{"formula": "orthorhombic Cu3NbSe2Te2", "sg": "Cmm2", "xc": "GGA-PBEsol", "bulk modulus K [GPa]": 39}
{"formula": "trigonal AlB5N6", "sg": "P3m1", "case": "+2.25% biaxial strain in the (0001) plane, other dimensions held", "xc": "DD-RSH-CAM", "calculated Eg (direct) [eV]": 7.565}
{"formula": "orthorhombic Ge4Se3Te", "sg": "Cmmm", "xc": "SevenNet-l3i5 (machine-learned potential)", "enthalpy of formation [eV per atom]": -0.2}
{"formula": "tetragonal BaSrGa2Sn2", "sg": "P4mm", "xc": "r²SCAN", "mean atomic volume [Å3/atom]": 31}
{"formula": "tetragonal BaBe2PAs", "sg": "I4mm", "xc": "GGA-PBEsol", "C44 [GPa]": 43.73, "ν (Hill average)": 0.228, "longitudinal wave velocity of the polycrystalline aggregate [km s⁻¹]": 5.174, "transverse sound velocity vt of the polycrystalline aggregate [km s⁻¹]": 3.073, "θD from the mean sound velocity [K]": 384.7}
{"formula": "CuAl3P2Se2", "sg": "P-4m2", "xc": "r²SCAN", "electron band mass [mₑ]": 0.41}
{"formula": "1T-HfSe2", "sg": "P-3m1", "case": "+1.6% uniaxial strain along [1-100], other dimensions held", "xc": "rVV10", "lowest ω_opt(Γ) (< 0 if imaginary) [cm⁻¹]": 80.66}
{"formula": "rhombohedral CdSn2As2", "sg": "R-3m", "xc": "SevenNet-0 (machine-learned potential)", "remark": "without LO-TO splitting", "ω_max(Γ) [cm⁻¹]": 156}